According to r2SCAN, a GaN channel with a Si₀.₉Be₀.₁O₁.₉ dielectric (remark: a learned potential made the glass) has a gate insulator density ρ_ins of 2.239 g/cm³ and a relative permittivity of the insulating film at optical frequencies of 2.160. According to r2SCAN, a Ge₇Sn channel with an AlTaO₄ dielectric (remark: a learned potential made the glass; this method failed its lab check) has a gate insulator density ρ_ins of 5.260 g/cm³ and a relative permittivity of the insulating film at optical frequencies of 3.216.